r2SCAN+D3(BJ) run on monoclinic InSb₂Se₂Te₂ in P2/m, no. 10 (remark: doubtful: it includes the strain energy of another functional's geometry) finished: InSb₂Te₄–InSb₂Se₄ mixing energy (R-3m endmembers as reference) = 13.77 meV/atom